Relaxed structures from a DFT study of an N vacancy near the interface of Al2O3 on Al0.25Ga0.75N(0001)

They can include metastable forms and reference structures, such as a clean host or a free molecule. Learned potentials proposed many of the starting structures, and made any amorphous part.

A reaction's end (Al71Ga56H6N74O79, charge +1), relaxed in r2SCAN under constraints:
286
Lattice="11.4785 0 0 -0.4415 11.47 0 -0.3357 -0.4538 23.5157" pbc="T T T"
N 3.482 0.869 0.031
N 5.573 3.166 0.042
N 8.717 2.39 0.147
N 2.525 3.983 0.12
N 10.942 4.782 0.103
N 7.835 5.485 0.061
N 0.797 10.076 0.067
N 0.35 1.659 0.22
N 4.708 6.278 0.198
N 6.913 8.585 0.186
N 6.532 0.155 0.316
N 1.735 7.063 0.262
N 10.029 7.832 0.319
N 3.938 9.322 0.263
N 9.117 10.915 0.344
Al 5.169 1.449 0.72
Ga 2.176 2.167 0.721
Ga 10.468 2.995 0.737
Ga 7.342 3.711 0.675
Ga 4.317 4.453 0.756
Ga 1.214 5.238 0.786
Ga 9.562 5.986 0.791
Ga 6.533 6.752 0.77
Al 3.483 7.56 0.833
Ga 0.349 8.329 0.823
Ga 2.548 10.606 0.771
Ga 10.963 11.31 0.829
Al 8.278 0.714 0.873
Ga 8.659 9.081 0.888
Al 5.66 9.829 0.854
N 5.16 1.383 2.669
N 2.142 2.153 2.709
N 10.507 2.955 2.7
N 7.389 3.718 2.683
N 4.306 4.481 2.723
N 1.235 5.281 2.744
N 9.599 5.995 2.749
N 6.516 6.79 2.731
N 3.395 7.548 2.725
N 5.654 9.886 2.746
N 8.23 0.679 2.759
N 0.379 8.249 2.758
N 8.715 9.083 2.811
N 2.52 10.64 2.763
N 10.96 11.328 2.799
Al 6.49 0.179 3.325
Al 3.434 0.918 3.323
Ga 0.354 1.683 3.334
Ga 8.725 2.474 3.342
Ga 5.631 3.189 3.304
Ga 2.542 3.964 3.332
Ga 7.823 5.494 3.346
Ga 4.748 6.272 3.341
Al 1.684 7.015 3.349
Ga 3.867 9.347 3.328
Ga 10.944 4.74 3.358
Ga 10.051 7.785 3.353
Ga 6.945 8.567 3.39
Ga 9.148 10.882 3.364
Ga 0.789 10.009 3.473
N 6.498 0.181 5.235
N 3.435 0.921 5.247
N 1.679 7.029 5.249
N 0.284 1.769 5.308
N 8.775 2.487 5.313
N 5.65 3.235 5.27
N 2.538 3.978 5.292
N 10.925 4.736 5.324
N 7.815 5.556 5.305
N 4.797 6.316 5.303
N 10.033 7.852 5.308
N 6.999 8.556 5.348
N 3.875 9.371 5.292
N 9.107 10.848 5.333
Ga 0.374 8.396 5.806
Ga 8.215 0.717 5.93
Ga 5.2 1.476 5.903
Al 10.479 3.028 5.945
Ga 7.413 3.759 5.916
Ga 4.316 4.515 5.885
Ga 1.219 5.267 5.942
Ga 9.608 6.049 5.91
Al 6.53 6.804 5.905
Ga 3.43 7.568 5.912
Al 8.735 9.076 5.929
Ga 5.679 9.856 5.919
H 0.968 10.845 5.86
Ga 2.098 2.214 5.95
Al 2.82 10.697 5.999
Ga 11.069 0.176 6.074
H 1.59 -0.014 6.347
N 4.27 4.499 7.826
N 6.535 6.813 7.793
N 0.361 8.361 7.804
N 8.753 9.111 7.822
N 2.607 10.605 7.849
N -0.098 -0.026 7.946
N 8.277 0.719 7.886
N 5.162 1.457 7.852
N 2.054 2.231 7.925
N 10.495 2.921 7.855
N 7.441 3.713 7.869
N 1.251 5.24 7.916
N 9.623 6.032 7.853
N 3.442 7.628 7.861
N 5.595 9.881 7.864
Ga 5.633 3.252 8.448
Ga 4.762 6.3 8.416
Ga 6.968 8.614 8.45
Ga 6.495 0.2 8.519
Ga 3.406 0.949 8.54
Al 8.745 2.465 8.473
Al 2.573 3.986 8.481
Ga 10.908 4.743 8.509
Ga 7.847 5.538 8.47
Ga 1.677 7.077 8.478
Ga 10.076 7.815 8.481
Al 3.884 9.36 8.5
Ga 0.81 10.099 8.537
Ga 9.152 10.88 8.547
Al 0.327 1.725 8.576
N 4.769 6.285 10.333
N 8.779 2.474 10.353
N 5.607 3.279 10.379
N 2.654 3.99 10.386
N 7.818 5.547 10.415
N 10.073 7.775 10.432
N 6.942 8.703 10.378
N 3.863 9.417 10.381
N 6.459 0.212 10.473
N 3.369 0.902 10.492
N 0.304 1.696 10.505
N 10.878 4.708 10.474
N 1.691 7.048 10.455
N 0.851 10.062 10.488
N 9.206 10.892 10.472
Ga 7.409 3.729 10.927
Ga 1.238 5.218 10.885
Ga 5.128 1.526 11.048
Al 4.385 4.57 10.992
Ga 6.504 6.868 10.967
Ga 3.494 7.598 10.981
Ga 8.75 9.106 11.012
Al 5.602 9.912 11.008
Ga 8.273 0.7 11.087
Ga 2.087 2.247 11.086
Al 10.457 2.946 11.059
Ga 0.343 8.267 11.146
Al 2.557 10.606 11.119
Ga -0.061 -0.173 11.199
Ga 9.546 6.024 11.173
H 8.298 0.7 12.618
O 4.748 4.77 12.748
O 1.174 5.007 12.712
O 6.601 7.345 12.729
O 5.34 9.91 12.742
O 7.34 3.371 12.754
O 3.872 7.477 12.781
O 9.075 8.951 12.826
O 4.734 2.032 12.856
O 10.408 2.987 12.876
O 2.591 10.781 12.908
O 1.873 2.441 12.994
O 9.012 6.108 13.002
O 0.242 7.878 13.039
O -0.239 10.724 12.987
Al 5.695 3.395 13.636
Al 8.16 7.641 13.566
Al 0.51 3.591 13.681
Al 5.324 8.292 13.707
Al 8.761 2.85 13.758
Al 3.992 6.03 13.809
Al 0.846 6.381 13.787
Al 4.166 10.739 13.845
Al 3.317 2.177 13.999
Al 10.578 9.185 13.96
Al 1.144 11.154 14.193
O 8.695 1.278 14.627
O -0.351 5.337 14.587
O 2.41 6.17 14.659
O 5.553 0.403 14.822
O 4.149 3.555 14.843
Al 9.344 5.698 14.796
O 6.971 8.56 14.759
O 5.107 6.774 14.92
O 4.242 9.305 14.872
O 3.106 0.686 14.991
O 9.618 7.595 14.984
O 0.444 0.798 15.064
O 6.695 2.913 15.088
O 9.037 3.949 15.06
O 0.749 9.642 15.119
O 9.477 10.19 15.119
Al 10.171 0.443 15.267
Al 7.052 1.086 15.446
O 0.872 3.353 15.408
O 7.531 5.851 15.514
Al 8.004 9.545 15.854
Al 6.516 7.23 16.016
Al 7.505 4.14 16.185
Al -0.109 4.739 16.336
Al 4.521 0.756 16.361
Al 2.358 6.355 16.429
O 7.272 11.013 16.422
Al 0.558 1.928 16.558
Al 4.351 3.871 16.589
Al 4.034 9.031 16.564
O 2.519 8.103 16.739
O 10.315 1.279 16.788
O 9.752 5.687 16.814
Al 0.993 9.113 16.776
O 0.737 6.152 16.872
Al 9.656 7.469 16.91
O 6.154 1.346 17.046
O 7.994 8.162 16.981
O 3.815 2.271 17.122
O 5.932 4.431 17.227
O 5.315 7.945 17.226
O 3.266 5.117 17.298
O 10.808 8.78 17.3
O 3.956 10.664 17.303
O -0.203 3.41 17.555
O 8.489 3.702 17.67
Al 7.16 0.295 17.945
O 1.52 1.324 17.997
Al 9.61 2.383 17.958
O 1.569 9.806 18.365
Al 9.078 5.246 18.559
O 8.485 1.11 18.664
Al 3.255 2.227 18.799
O 9.726 7.109 18.863
Al 5.065 7.58 18.947
Al 10.276 9.21 18.973
Al 1.521 -0.086 19.104
Al 5.886 4.542 19.05
O 5.899 10.709 19.1
O 2.103 3.587 19.214
Al 2.921 5.218 19.246
O 8.68 10.017 19.213
Al 4.083 10.569 19.22
O -0.632 10.922 19.182
Al 0.278 3.357 19.338
O 4.645 5.917 19.316
O 3.741 8.73 19.269
O 1.682 6.56 19.359
O 3.395 0.523 19.477
O 10.558 2.058 19.486
O 4.782 3.184 19.523
O 10.638 4.835 19.508
Al 1.943 8.364 19.526
Al 9.846 0.388 19.569
O 7.523 5.123 19.572
Al -0.183 6.571 19.694
Al 7.105 9.605 19.731
O 6.491 8.012 19.812
O 0.115 8.428 19.954
O 1.576 -0.349 21.027
O 6.701 1.973 21.219
O 0.54 3.513 21.221
O 3.031 5.031 21.177
O 3.98 10.526 21.202
O 9.293 0.52 21.298
O 3.401 2.192 21.439
Al 5.216 2.838 21.4
O 5.784 4.662 21.418
O 2.041 8.58 21.35
O 8.92 3.756 21.467
Al 7.579 5.037 21.502
O 10.814 6.284 21.46
O 7.232 9.671 21.505
Al 3.176 0.367 21.551
O 8.007 6.833 21.603
O 4.813 7.552 21.604
O 10.016 9.19 21.628
Al 0.465 9.51 21.624
Al 2.232 3.542 21.749
Al 10.581 4.455 21.693
Al 8.322 2.027 21.76
Al 4.461 5.802 21.84
Al 6.615 7.986 21.751
Al 3.661 8.916 21.906
Al 9.617 7.45 22.005
Al 8.746 10.389 22.034
H 0.008 1.164 22.713
H 6.224 -0.316 22.805
H 1.373 6.627 22.756

A reaction's end (Al71Ga56H6N74O79, charge +1), relaxed in r2SCAN:
286
Lattice="11.4785 0 0 -0.4415 11.47 0 -0.3357 -0.4538 23.5157" pbc="T T T"
N 3.489 0.869 0.022
N 5.574 3.161 0.043
N 8.718 2.383 0.149
N 2.531 3.976 0.115
N 10.942 4.777 0.098
N 7.832 5.478 0.06
N 0.796 10.067 0.063
N 0.355 1.661 0.204
N 4.711 6.275 0.199
N 1.748 7.043 0.237
N 6.913 8.584 0.189
N 6.536 0.149 0.324
N 10.014 7.821 0.3
N 3.943 9.317 0.257
N 9.116 10.91 0.335
Al 5.175 1.445 0.723
Ga 2.182 2.163 0.716
Ga 10.469 2.992 0.735
Ga 7.343 3.704 0.677
Ga 2.563 10.607 0.741
Ga 4.321 4.45 0.757
Ga 1.216 5.223 0.779
Ga 9.559 5.975 0.785
Ga 6.535 6.75 0.771
Al 3.486 7.556 0.831
Ga 0.344 8.288 0.762
Ga 10.954 11.32 0.796
Al 8.283 0.708 0.881
Ga 8.66 9.08 0.889
Al 5.66 9.825 0.861
N 5.168 1.377 2.674
N 2.152 2.15 2.699
N 10.512 2.945 2.695
N 7.393 3.709 2.683
N 4.313 4.482 2.723
N 1.235 5.265 2.736
N 9.596 5.982 2.744
N 6.518 6.792 2.733
N 3.39 7.55 2.725
N 0.372 8.204 2.695
N 2.53 10.646 2.744
N 8.247 0.666 2.768
N 8.722 9.083 2.814
N 5.647 9.883 2.756
N 10.967 11.335 2.778
Ga 0.79 9.992 3.22
Al 6.503 0.176 3.339
Al 3.442 0.927 3.333
Ga 0.37 1.693 3.35
Ga 8.732 2.467 3.349
Ga 5.635 3.186 3.31
Ga 2.551 3.958 3.332
Ga 7.819 5.486 3.345
Ga 4.75 6.275 3.344
Al 1.683 6.994 3.334
Ga 10.046 7.769 3.337
Ga 3.861 9.349 3.349
Ga 10.943 4.728 3.36
Ga 6.946 8.57 3.399
Ga 9.169 10.878 3.395
H 0.734 9.428 4.858
N 6.534 0.182 5.245
N 1.683 6.977 5.242
N 3.447 0.952 5.25
N 0.308 1.812 5.306
N 8.782 2.483 5.315
N 5.654 3.237 5.272
N 2.558 3.978 5.289
N 10.919 4.729 5.327
N 7.796 5.548 5.303
N 4.792 6.336 5.305
N 10 7.816 5.3
N 3.785 9.417 5.31
N 6.989 8.58 5.355
N 9.238 10.849 5.359
H 0.959 10.972 5.848
Ga 8.293 0.691 5.934
Ga 5.216 1.469 5.907
Ga 7.414 3.744 5.919
Ga 4.326 4.523 5.888
Ga 1.226 5.219 5.947
Ga 9.577 6.012 5.915
Al 6.528 6.818 5.907
Ga 3.42 7.586 5.917
Ga 0.308 8.147 5.891
Al 8.744 9.096 5.933
Ga 5.634 9.876 5.921
Ga 2.109 2.217 5.953
Al 10.487 3.007 5.952
Al 2.674 10.763 6.016
Ga 11.341 0.105 6.063
N 4.273 4.509 7.829
N 6.536 6.821 7.794
N 0.357 8.356 7.814
N 8.757 9.117 7.824
N 8.286 0.719 7.889
N 5.166 1.463 7.857
N 2.058 2.244 7.93
N 10.498 2.927 7.863
N 7.444 3.715 7.872
N 1.251 5.242 7.921
N 9.62 6.033 7.856
N 3.434 7.638 7.864
N 5.586 9.887 7.864
N 2.59 10.63 7.868
N -0.081 -0.01 7.981
Ga 5.635 3.255 8.45
Ga 4.763 6.31 8.417
Ga 6.966 8.627 8.446
Ga 6.502 0.206 8.514
Ga 3.406 0.963 8.547
Al 8.75 2.464 8.475
Al 2.578 3.99 8.487
Ga 10.905 4.742 8.515
Ga 7.842 5.539 8.474
Ga 1.685 7.071 8.498
Ga 10.058 7.815 8.499
Al 3.87 9.381 8.495
Ga 0.808 10.126 8.537
Ga 9.175 10.897 8.536
Al 0.331 1.731 8.585
N 4.769 6.292 10.333
N 8.78 2.479 10.356
N 5.608 3.284 10.382
N 2.656 3.998 10.393
N 7.816 5.551 10.418
N 10.071 7.778 10.441
N 6.942 8.709 10.376
N 3.86 9.423 10.38
N 6.461 0.216 10.471
N 3.37 0.909 10.5
N 0.308 1.705 10.517
N 10.877 4.713 10.48
N 1.69 7.049 10.465
N 0.85 10.059 10.493
N 9.209 10.897 10.47
Ga 7.41 3.731 10.929
Ga 1.237 5.218 10.893
Ga 5.131 1.529 11.049
Al 4.387 4.577 10.994
Ga 6.505 6.875 10.965
Ga 3.496 7.606 10.984
Ga 8.748 9.116 11.013
Al 5.601 9.917 11.004
Ga 8.276 0.701 11.085
Ga 2.089 2.252 11.092
Al 10.457 2.949 11.064
Al 2.555 10.61 11.12
Ga -0.06 -0.169 11.198
Ga 9.544 6.026 11.178
Ga 0.342 8.273 11.153
H 8.294 0.705 12.617
O 4.748 4.774 12.749
O 1.17 5.008 12.719
O 6.602 7.348 12.728
O 5.341 9.91 12.74
O 7.342 3.378 12.758
O 3.87 7.479 12.783
O 9.075 8.956 12.827
O 4.739 2.036 12.859
O 10.408 2.991 12.882
O 2.592 10.785 12.911
O 1.876 2.445 13.001
O 9.011 6.11 13.005
O 0.239 7.881 13.044
O -0.239 10.728 12.99
Al 5.697 3.4 13.636
Al 8.16 7.645 13.566
Al 0.513 3.587 13.684
Al 5.324 8.292 13.706
Al 8.762 2.853 13.761
Al 3.989 6.032 13.811
Al 0.842 6.383 13.792
Al 4.168 10.737 13.842
Al 3.322 2.179 14.001
Al 10.578 9.192 13.959
Al 1.145 11.159 14.194
O 8.695 1.28 14.63
O -0.355 5.346 14.597
O 2.407 6.173 14.663
O 5.551 0.402 14.822
O 4.149 3.56 14.844
Al 9.341 5.701 14.798
O 6.97 8.561 14.761
O 5.107 6.775 14.92
O 4.242 9.304 14.87
O 3.103 0.692 14.996
O 9.611 7.596 14.988
O 0.442 0.803 15.064
O 6.694 2.914 15.089
O 9.037 3.951 15.064
O 0.75 9.648 15.123
O 9.477 10.192 15.122
Al 10.17 0.445 15.268
Al 7.05 1.087 15.445
O 0.869 3.357 15.412
O 7.529 5.851 15.518
Al 8.004 9.546 15.854
Al 6.514 7.231 16.016
Al 7.503 4.139 16.186
Al -0.113 4.74 16.339
Al 4.518 0.756 16.36
Al 2.354 6.354 16.433
O 7.27 11.014 16.421
Al 0.557 1.929 16.559
Al 4.35 3.871 16.589
Al 4.031 9.029 16.561
O 2.516 8.102 16.741
O 10.314 1.277 16.792
O 9.748 5.689 16.823
Al 0.991 9.116 16.777
O 0.735 6.148 16.884
Al 9.652 7.471 16.91
O 6.151 1.346 17.045
O 7.991 8.166 16.985
O 3.813 2.272 17.123
O 5.931 4.43 17.228
O 5.311 7.944 17.225
O 3.266 5.117 17.3
O 10.808 8.778 17.302
O 3.953 10.662 17.301
O -0.207 3.409 17.557
O 8.488 3.7 17.671
Al 7.158 0.295 17.944
O 1.517 1.325 17.999
Al 9.608 2.381 17.959
O 1.57 9.807 18.366
Al 9.075 5.243 18.56
O 8.483 1.109 18.665
Al 3.257 2.226 18.8
O 9.725 7.114 18.871
Al 5.064 7.576 18.944
Al 5.885 4.539 19.049
Al 10.272 9.204 18.975
Al 1.518 -0.087 19.104
O 5.897 10.708 19.097
O 2.104 3.586 19.217
Al 2.92 5.217 19.245
O 8.677 10.017 19.216
Al 4.082 10.567 19.215
O -0.634 10.918 19.184
Al 0.278 3.353 19.337
O 4.645 5.913 19.316
O 3.741 8.726 19.27
O 1.683 6.558 19.362
O 3.395 0.521 19.477
O 10.557 2.055 19.487
O 4.783 3.18 19.522
O 10.636 4.832 19.511
Al 1.945 8.363 19.523
Al 9.845 0.385 19.567
O 7.521 5.118 19.573
Al -0.181 6.569 19.692
Al 7.101 9.602 19.726
O 6.488 8.009 19.809
O 0.117 8.428 19.955
O 1.576 -0.351 21.026
O 6.7 1.966 21.221
O 0.54 3.509 21.221
O 3.03 5.031 21.178
O 3.983 10.523 21.198
O 9.292 0.517 21.297
O 2.043 8.58 21.349
O 3.403 2.19 21.435
Al 5.216 2.834 21.4
O 5.781 4.656 21.418
Al 3.18 0.366 21.542
O 8.917 3.751 21.467
Al 7.575 5.03 21.501
O 10.811 6.283 21.457
O 7.225 9.668 21.502
O 7.995 6.826 21.597
O 4.814 7.546 21.603
O 10.011 9.186 21.621
Al 0.465 9.506 21.613
Al 2.233 3.539 21.743
Al 10.579 4.452 21.685
Al 6.611 7.983 21.75
Al 8.321 2.021 21.762
Al 4.462 5.797 21.841
Al 3.666 8.912 21.898
Al 9.604 7.445 21.988
Al 8.739 10.385 22.024
H 0.014 1.179 22.698
H 1.41 6.589 22.73
H 6.232 -0.323 22.813

A reaction's end (Al71Ga56H6N74O79, charge +1), relaxed in r2SCAN:
286
Lattice="11.4785 0 0 -0.4415 11.47 0 -0.3357 -0.4538 23.5157" pbc="T T T"
N 5.574 3.186 0.045
N 8.72 2.404 0.149
N 2.527 4.006 0.12
N 10.944 4.802 0.108
N 7.834 5.497 0.067
N 0.794 10.095 0.065
N 0.354 1.704 0.173
N 4.705 6.296 0.205
N 6.916 8.594 0.18
N 3.953 9.33 0.237
N 6.531 0.17 0.311
N 1.74 7.073 0.257
N 10.016 7.838 0.301
N 9.096 10.924 0.31
Al 5.176 1.469 0.718
Ga 2.181 2.189 0.71
Ga 10.467 3.018 0.742
Ga 7.343 3.723 0.682
Ga 2.595 10.642 0.685
Ga 10.923 11.372 0.73
Ga 4.319 4.47 0.763
Ga 1.214 5.25 0.798
Ga 9.558 5.995 0.798
Ga 6.533 6.765 0.775
Al 3.484 7.579 0.837
Ga 0.332 8.312 0.768
Al 5.668 9.842 0.845
Al 8.276 0.727 0.872
Ga 8.658 9.094 0.884
N 5.171 1.398 2.671
N 2.148 2.176 2.693
N 10.515 2.968 2.702
N 7.395 3.726 2.687
N 4.307 4.498 2.729
N 6.513 6.802 2.736
N 3.384 7.577 2.735
N 0.358 8.29 2.732
N 5.664 9.901 2.739
N 2.572 10.698 2.665
N 10.923 11.396 2.71
N 8.242 0.684 2.754
N 1.23 5.315 2.76
N 9.602 6.01 2.759
N 8.718 9.093 2.804
Ga 0.794 10.12 2.99
Al 6.506 0.193 3.338
Al 3.444 0.953 3.318
Ga 5.635 3.202 3.314
Ga 2.541 3.986 3.34
Ga 3.891 9.378 3.334
Ga 0.367 1.71 3.359
Ga 8.733 2.477 3.351
Ga 10.941 4.745 3.379
Ga 7.821 5.5 3.354
Ga 4.743 6.29 3.351
Al 1.666 7.052 3.371
Ga 10.042 7.8 3.366
Ga 6.947 8.579 3.4
Ga 9.148 10.887 3.396
H 1.97 9.124 4.331
H 1.451 9.524 4.762
N 6.536 0.182 5.242
N 3.407 0.901 5.245
N 0.321 1.672 5.314
N 8.787 2.471 5.311
N 5.641 3.221 5.276
N 2.535 3.982 5.296
N 10.926 4.686 5.342
N 7.799 5.539 5.31
N 4.779 6.324 5.311
N 1.626 7.07 5.29
N 10.009 7.819 5.323
N 3.87 9.41 5.316
N 9.19 10.825 5.343
N 6.991 8.557 5.353
Ga 8.312 0.677 5.931
Ga 5.206 1.446 5.906
Ga 7.418 3.727 5.919
Ga 4.314 4.51 5.894
Ga 9.591 5.992 5.926
Al 6.524 6.803 5.912
Ga 3.423 7.587 5.933
Al 8.728 9.083 5.935
Ga 5.673 9.873 5.931
Ga 2.086 2.195 5.952
Al 10.511 2.925 5.952
Ga 1.21 5.253 5.96
Ga 0.255 8.28 6.03
Al 2.703 10.701 6.016
Ga -0.441 11.262 5.954
N 4.272 4.493 7.833
N 6.535 6.805 7.798
N 8.757 9.09 7.829
N -0.048 -0.062 7.93
N 8.294 0.699 7.887
N 5.164 1.441 7.853
N 2.063 2.225 7.925
N 10.505 2.895 7.861
N 7.443 3.693 7.871
N 1.253 5.224 7.93
N 9.619 6.005 7.866
N 3.432 7.623 7.878
N 0.342 8.306 7.937
N 5.592 9.874 7.874
N 2.576 10.605 7.858
Ga 5.633 3.236 8.447
Ga 4.764 6.294 8.424
Ga 6.512 0.192 8.516
Ga 3.404 0.942 8.542
Al 0.334 1.68 8.548
Al 8.755 2.442 8.471
Al 2.575 3.969 8.488
Ga 10.908 4.71 8.516
Ga 7.839 5.516 8.476
Ga 1.69 7.04 8.534
Ga 10.036 7.78 8.542
Ga 6.968 8.611 8.456
Al 3.874 9.365 8.501
Ga 9.202 10.878 8.507
Ga 0.802 10.096 8.57
N 4.771 6.277 10.339
N 8.782 2.462 10.352
N 5.607 3.268 10.379
N 2.657 3.977 10.395
N 7.815 5.531 10.422
N 6.943 8.693 10.384
N 3.861 9.41 10.385
N 6.465 0.204 10.473
N 3.373 0.889 10.496
N 0.308 1.678 10.498
N 10.879 4.692 10.484
N 1.698 7.025 10.496
N 10.061 7.753 10.475
N 0.857 10.04 10.521
N 9.22 10.878 10.452
Ga 7.41 3.709 10.925
Ga 1.237 5.194 10.904
Ga 5.132 1.514 11.047
Al 4.388 4.56 10.994
Ga 6.507 6.858 10.973
Ga 3.5 7.592 10.993
Ga 8.748 9.107 11.021
Al 5.604 9.905 11.005
Ga 8.287 0.68 11.076
Ga 2.085 2.229 11.081
Al 10.463 2.925 11.055
Al 2.559 10.596 11.131
Ga -0.058 -0.185 11.2
Ga 9.541 6 11.191
Ga 0.342 8.252 11.165
H 8.32 0.678 12.609
O 4.752 4.767 12.748
O 1.169 4.991 12.73
O 6.604 7.338 12.735
O 5.345 9.901 12.741
O 7.343 3.361 12.756
O 3.877 7.471 12.791
O 9.07 8.959 12.837
O 4.736 2.029 12.857
O 10.411 2.975 12.878
O 2.597 10.784 12.92
O 1.872 2.425 12.995
O 9.007 6.102 13.015
O -0.242 10.727 12.999
O 0.238 7.875 13.058
Al 5.697 3.393 13.632
Al 8.162 7.641 13.571
Al 0.515 3.566 13.681
Al 5.326 8.283 13.709
Al 8.767 2.848 13.758
Al 3.993 6.021 13.815
Al 0.841 6.373 13.796
Al 4.175 10.73 13.841
Al 3.32 2.175 13.996
Al 10.577 9.192 13.964
Al 1.144 11.161 14.198
O 8.691 1.278 14.629
O -0.359 5.348 14.605
O 2.409 6.17 14.665
O 5.547 0.4 14.822
O 4.143 3.559 14.84
Al 9.339 5.698 14.804
O 6.967 8.558 14.765
O 5.107 6.766 14.928
O 4.244 9.299 14.871
O 3.097 0.698 15.005
O 9.607 7.597 14.993
O 0.439 0.806 15.066
O 6.687 2.914 15.09
O 9.033 3.947 15.064
O 0.752 9.652 15.127
O 9.477 10.192 15.13
Al 10.168 0.445 15.268
Al 7.046 1.088 15.443
O 0.87 3.356 15.412
O 7.531 5.851 15.525
Al 8 9.547 15.854
Al 6.513 7.23 16.02
Al 7.5 4.139 16.185
Al -0.111 4.743 16.34
Al 4.511 0.76 16.358
Al 2.354 6.357 16.432
O 7.266 11.015 16.42
Al 0.555 1.932 16.559
Al 4.347 3.875 16.584
Al 4.031 9.033 16.561
O 2.516 8.105 16.747
O 10.312 1.281 16.792
O 9.749 5.693 16.829
Al 0.992 9.12 16.778
O 0.737 6.149 16.888
Al 9.651 7.475 16.909
O 6.146 1.348 17.043
O 7.99 8.171 16.991
O 3.812 2.278 17.126
O 5.928 4.434 17.224
O 5.31 7.95 17.226
O 3.265 5.121 17.3
O 10.81 8.78 17.303
O 3.948 10.666 17.301
O -0.209 3.414 17.558
O 8.483 3.705 17.673
Al 7.156 0.3 17.94
O 1.515 1.333 18.001
Al 9.607 2.388 17.956
O 1.571 9.815 18.368
Al 9.074 5.249 18.56
O 8.48 1.115 18.661
Al 3.257 2.24 18.803
O 9.724 7.125 18.875
Al 5.061 7.579 18.943
Al 5.885 4.548 19.041
Al 10.269 9.208 18.973
Al 1.514 -0.079 19.101
O 5.895 10.709 19.089
O 2.1 3.597 19.219
Al 2.919 5.226 19.242
O 8.676 10.023 19.219
Al 4.08 10.575 19.211
O -0.637 10.924 19.183
Al 0.274 3.362 19.338
O 4.643 5.918 19.312
O 3.742 8.732 19.276
O 1.682 6.568 19.362
O 3.397 0.535 19.479
O 10.554 2.063 19.488
O 4.786 3.193 19.523
O 10.635 4.842 19.511
Al 1.943 8.371 19.522
Al 9.842 0.394 19.563
O 7.519 5.123 19.574
Al -0.181 6.577 19.691
Al 7.097 9.599 19.71
O 6.492 8.004 19.8
O 0.116 8.439 19.956
O 1.576 -0.338 21.021
O 6.699 1.985 21.225
O 0.537 3.52 21.225
O 3.027 5.049 21.178
O 3.982 10.536 21.19
O 9.284 0.529 21.291
O 2.041 8.592 21.349
O 3.4 2.216 21.428
Al 5.215 2.854 21.4
O 5.781 4.673 21.428
Al 3.183 0.389 21.522
O 8.92 3.766 21.472
Al 7.575 5.041 21.502
O 10.817 6.295 21.459
O 7.21 9.673 21.487
O 8.001 6.835 21.596
O 4.817 7.553 21.594
O 10.008 9.197 21.62
Al 0.462 9.519 21.604
Al 2.23 3.561 21.746
Al 10.581 4.468 21.694
Al 6.612 7.986 21.742
Al 8.322 2.037 21.762
Al 4.459 5.81 21.847
Al 3.672 8.92 21.879
Al 9.608 7.456 21.987
Al 8.722 10.392 22.002
H 0.017 1.253 22.666
H 1.393 6.62 22.75
H 6.223 -0.297 22.8
N 3.159 0.452 23.511
